{"compound": "YCu4Hg", "space_group": "F-43m, No. 216", "method": "r2SCAN", "magnetic moment [Bohr magnetons per atom]": 0.00}
{"compound": "MnF2·H2O", "space_group": "Amm2, No. 38", "method": "r2SCAN+U+rVV10", "magnetic moment [Bohr magnetons per atom]": 0.00}
{"compound": "Ca3Fe2O5Br2", "space_group": "Imm2", "method": "r2SCAN+U", "magnetic moment [Bohr magnetons per atom]": 0.00}
{"compound": "PdTl6Pb", "space_group": "I4/m, No. 87", "method": "r2SCAN", "magnetic moment [Bohr magnetons per atom]": 0.00}
{"compound": "Mn4FeSb5", "space_group": "C2/c", "method": "r2SCAN", "magnetic moment [Bohr magnetons per atom]": 1.73}
{"compound": "skutterudite LaRu4P12", "method": "r2SCAN", "magnetic moment [Bohr magnetons per atom]": 0.00}
{"compound": "Na2In2SnS6", "space_group": "I-42d, No. 122", "method": "r2SCAN+rVV10", "magnetic moment [Bohr magnetons per atom]": 0.00}
{"compound": "Li4Ni2Ga2Ge", "space_group": "P3m1", "method": "r2SCAN", "magnetic moment [Bohr magnetons per atom]": 0.00}